[GGA-PBEsol] AuAsTe (P-1), (010) surface plane, 10.7 Å film: work function φ = 4.3 eV
[GGA-PBEsol] Y₃Co₂Ni (P4/mmm), (110) surface plane, 4.7 Å film: work function φ = 2.8 eV